DFT results

Within rev-vdW-DF2//r2SCAN+rVV10, the etch step (*O)2Si(OH)2 + H2O(g) + H2O(g) → (*O)Si(OH)3 + *OH + H2O(g) (H2O breaking the Si-O back bond, with a second H2O as the proton's relay) on α-quartz SiO2(0001) with 9.7 geminal silanols per nm² (1.44 nm² cell) (remark: not checked against measurements) is found to have a co-adsorption energy of both molecules before reaction (negative if bound) of -1.08 eV, a reaction energy (from the separated reactants to the separated products) of 0.94 eV, a reaction energy (from the separated reactants to the separated products, at the best site found) of 0.15 eV and a reaction energy (from the separated reactants to the adsorbed products, before desorption) of 0.36 eV.

The etch step (*Si)2Si(OH)2 + H2O(g) + NH3(g) → (*Si)Si(OH)3 + *SiH + NH3(g) (H2O breaking the Si-Si back bond, with NH3 as the proton's relay; once the site has reacted with 1 H2O) on (2×1)-reconstructed Si(100) carrying one H on every dimer atom (surface area of 1.18 nm² per cell) was studied in HSE06-D3(BJ)//r2SCAN+rVV10 (remark: not checked against measurements), where its co-adsorption energy of both molecules before reaction (negative if bound) equals -1.03 eV, its reaction energy (from the separated reactants to the separated products) equals -0.65 eV, its reaction energy (from the separated reactants to the separated products, at the best site found) equals -0.73 eV, its reaction energy (from the separated reactants to the adsorbed products, before desorption) equals -1.18 eV and its desorption energy of the gaseous product equals 0.53 eV.